DFT results

## unsupported (111) nanosheet comprising 5 cationic layers of orthorhombic Pca21-ZrO2, polar c axis, 46 Å² surface cell with 2 H2O adsorbed per face and 1 H⁺ moved from the P+ face to the P− face
PBEsol on r²SCAN+rVV10 geometries results
remark: not checked against measurements; sensitive to the arrangement of H
vacuum level at the polarization's positive face minus that at its negative face: -0.45 eV

## unsupported (011) nanosheet comprising 8 cationic layers of orthorhombic Pca21-HfO2, polarization along c, HCl adsorbed on both sides, 3 per side per 37 Å² surface cell
LDA on r²SCAN+rVV10 geometries results
remark: not checked against measurements; it may have no barrier to the lower form; sensitive to the arrangement of H; only metastable
vacuum level at the polarization's positive face minus that at its negative face: -0.48 eV